a learned potential, which relaxed it where DFT didn't gives Na2Pb2Fe5O11 (space group C2) a volume, as a learned potential alone relaxes it of 15.94 Å³ per atom, a formation energy, as a learned potential alone relaxes it of -1.441 eV per atom and an energy above rivals, as a learned potential alone relaxes it of 199 meV per atom.
GGA-PBE gives Ti2TaOs3Si3 (space group Ima2) a calculated band gap of 0.00 eV.
r²SCAN+rVV10 predicts that KCr3As3 (space group P21/m) has a calculated band gap of 0.00 eV.
r²SCAN predicts that ZrVSe2 (space group P21/m) has a largest atomic moment of 2.33 μB, a magnetisation of 0.00 T, a size of the spin polarisation at Fermi level of 0.0 % and a lead of parallel spins over the best other order of -123 meV per magnetic atom.